Q: What does transition-state theory on RPBE with r2SCAN+rVV10's prefactor give for an adsorbed Ti monomer on Ta(110) stretched biaxially by 1.5% (remark: not checked against measurements; functionals disagree on its spin)?
A: The hopping rate per path in the easiest direction at 25 °C is 3e+07 s⁻¹, the hopping rate per path in the easiest direction at 100 °C is 2.9e+08 s⁻¹, the hopping rate per path in the easiest direction at 250 °C is 3.7e+09 s⁻¹ and the hopping rate per path in the easiest direction at 400 °C is 1.5e+10 s⁻¹.

Q: What does r2SCAN on rescaled PBEsol geometries give for a free-standing 3.96 nm thick (0001) film of hexagonal Co (P6_3/mmc, hexagonal) (20-atomic-layer-thick film)?
A: The maximum atomic magnetic moment is 1.88 μ_B, the lowest site magnetic moment (largest moment taken as positive) is 1.79 μ_B and the net magnetic moment per 20-atom cell (sum of atomic moments) is 36.20 μ_B.

Q: What does transition-state theory with Eckart tunneling on PW6B95-D3(BJ)//ωB97X-D3(BJ) give for the gas-phase protolysis TaH3Cp2 + CH3C(O)OH → TaH3(CH3C(O)O)Cp + CpH (remark: the same calculation in ωB97M-V missed its lab check on rates; part of the path wasn't followed, so the barrier may be higher)?
A: The log₁₀ of the second-order rate constant (cm³ molecule⁻¹ s⁻¹) in the infinite-pressure limit at 100 °C is -35.5, the log₁₀ of the second-order rate constant (cm³ molecule⁻¹ s⁻¹) in the infinite-pressure limit at 200 °C is -31.2, the log₁₀ of the second-order rate constant (cm³ molecule⁻¹ s⁻¹) in the infinite-pressure limit at 300 °C is -28.2 and the log₁₀ of the second-order rate constant (cm³ molecule⁻¹ s⁻¹) in the infinite-pressure limit at 400 °C is -26.1.

Q: What does HSE06 give for interstitial Mn in zinc-blende ZnSe (F-43m) (remark: a lower state may be missing; this method missed its lab check on levels)?
A: The zero-phonon line for hole capture in charge state +1 is 2.02 eV, the lattice relaxation energy for hole capture by the +1 charge state is 0.97 eV, the average phonon energy ⟨ħω⟩ for hole trapping at a defect of charge +1 is 20 meV, the lower-bound Huang-Rhys factor for capture of a hole by the defect with charge +1 is 47.5, the classical activation energy for non-radiative capture of a hole by the defect with charge +1 is 0.29 eV and the photoluminescence peak energy for radiative recombination of a valence-band hole with the defect in charge state +1 is 1.05 eV.

Task: estimate the LC-ωPBE-D3(BJ)/SMD//B3LYP-D4 result for the aqueous cleavage of the Si-O bond of Si(CF3)(OH)2-OSiH3 (a cluster model of a low-k film or a silane's monolayer) by HF (3 further explicit waters, etchant at 1 mol/L, associative path) (remark: this method missed its lab check).
Answer: reactant-complex free energy at 25 °C, referenced to the free reactants 14.9 kJ/mol, Gibbs free energy of the first transition state (Si-F bond formation and 2 H transfers) relative to the separated reactants at 25 °C 31.8 kJ/mol, relative free energy ΔG of the adduct IM1 at 25 °C (separated reactants taken as zero) 15.0 kJ/mol, ΔG of the second intermediate vs. separated reactants (adduct, 25 °C) 30.8 kJ/mol and relative free energy of the product complex (PC) at 25 °C, with the sum of the isolated reactants set to zero 23.3 kJ/mol

Q: What does r2SCAN give for an O atom (bonded to 3 In and 1 Ga; to 2 In and 1 Ga without the defect; 2.74 Å from the defect) at interstitial H (charge -1; as H on metal; nearest metals Ga at 1.6 Å, Ga at 2.9 Å, In at 3.0 Å, Zn at 3.5 Å and Ga at 3.5 Å) in amorphous indium gallium zinc oxide with an atomic ratio of In:Ga:Zn = 3:2:1 (remark: such values missed their lab check; a learned potential made the glass; usually not the lowest form at this charge)?
A: The ¹⁷O quadrupole coupling constant (C_Q) is 1.53 MHz and the EFG tensor asymmetry is 0.89.

Q: What does r2SCAN ΔSCF on r2SCAN+rVV10 geometries give for an F atom (in C5HF6O2; bonded to C; 1.6 Å above the adsorbate-free surface's top heavy atom; one of 2 alike) of reacted hexafluoroacetylacetone (enol) (split into C5HF6O2 (on Y) and H (on O)) on bixbyite-phase Y2O3 (111) surface after fluorination (3.1 × 10¹⁴ bridging F atoms/cm²) (θ = 0.52 nm⁻²) (remark: not checked against measurements; other products may be lower)?
A: The core-level F 1s binding-energy shift (relative to F bonded to C in gaseous Hhfac, F-C 1.35 Å) is -0.83 eV, the initial-state part of the F 1s shift (relative to F bonded to C in gaseous Hhfac, F-C 1.35 Å) is 0.16 eV and the final-state (screening) part of the F 1s shift (relative to F bonded to C in gaseous Hhfac, F-C 1.35 Å) is -0.99 eV.

Task: estimate the r2SCAN+rVV10 result for a 5-atom Zn cluster on the bare NiAl(110) surface (lowest-energy 3D or upright configuration).
Answer: shortest intracluster Zn–Zn distance 2.43 Å, shortest interatomic distance to Ni in the surface 2.30 Å, sum of the Bader charges of the cluster atoms -0.21 e, net spin magnetization of the cluster by Hirshfeld partitioning 0.0 μ_B and adhesion energy of the cluster to the support, without cluster relaxation energy (positive = attractive) 6.57 eV

Task: estimate the r2SCAN+rVV10 result for CO adsorbed on bare Au(111) (coverage 0.86 per nm², intact) (remark: the real surface's reconstruction is left out).
Answer: shortest C_ads–Au_surf bond distance 2.00 Å and largest change in d(C–O) from the free to the adsorbed molecule 0.006 Å

Task: estimate the PBEsol result for the band of the symmetric C-H stretch of CH3 bonded to C (2 modes per cell) at the reacting site after the step Ru(dmbd)(CO)3 → Ru(dmbd)(CO)2* + CO* (dmbd = 2,3-dimethylbutadiene) on adsorbate-free W(110) (lateral cell size 1.1 nm²) (remark: such values missed their lab check in r2SCAN+rVV10; the product may have lower forms).
Answer: intensity-weighted band center in the harmonic approximation 2927 1/cm

Q: What does HSE06 give for copper on the silicon site in sinoite (Si2N2O) (M_tot = 2 μ_B at q = -1, M_tot = 1 μ_B at q = -2) (remark: such barriers missed their lab check, and real ones can be far lower)?
A: The Marcus activation energy for hole capture by the defect in charge state -2 is 1.28 eV.

Task: estimate the HSE06 result for Sn on Zn's site in ZnTe (F-43m) (in its lowest form at each charge) (remark: not checked against measurements).
Answer: isotropic elastic dipole in charge state +1 with the Fermi level at the VBM (positive for lattice expansion) 7.6 eV